First-principles data

Calculations on B on N's site next to Si on B's site in h-BN (P63/mmc) (at the measured lattice, charge +1, atom: N with 2 B at 1.45 to 1.46 Å and 1 Si at 1.70 Å, 1.6 Å from the defect) with DFT-r2SCAN yield a Bader charge of N (ground state) of -2.23 e and a change in the Bader charge of N (from the perfect crystal) of -0.01 e.
Calculations on a surface N atom (bonded to 3 Ga, and to Sn of the adsorbate; 0.1 Å above the adsorbate-free surface's top heavy atom) beside intact adsorbed Sn(NMe2)4 on bare GaN (10-10) substrate (coverage 1.01 × 10¹⁴ cm⁻²) with r2SCAN on r2SCAN+rVV10 geometries yield a Bader charge of N (ground state) of -1.58 e and a Bader charge of N (with the core hole, counting its charge) of -1.34 e.
With r2SCAN on r2SCAN+rVV10 geometries, we obtain for a surface N atom (bonded to 2 H and 2 Si; donating 2 H bonds to O; 1.3 Å below the adsorbate-free surface's top heavy atom) beside intact adsorbed Si2Cl6 on OH- and NH-covered beta-phase Si₃N₄(0001) (6.0 and 6.0 per nm², respectively) (coverage 0.67 × 10¹⁴ cm⁻²) (remark: the surface is metastable, as it has a lower form; partly dissociated, with a bond stretched by over 18%; a bond of the surface opens) a Bader charge of N (ground state) of -1.78 e and a Bader charge of N (with the core hole, counting its charge) of -1.54 e.